[PET-OMat-S (machine-learned potential)] Ru₈Si [I4/mmm], under uniaxial strain of +2.4% in the [110] direction, other dimensions fixed: elastic strain energy = 9.502 meV/atom, σ (uniaxial, tension positive) = 9.071 GPa
[PET-OMat-S (machine-learned potential)] O₁₂Tl₆W [R3̄], shear strain of +4.5% between the [112̄0] and [0001] directions: elastic strain energy = 3.654 meV/atom, shear stress τ = 1.813 GPa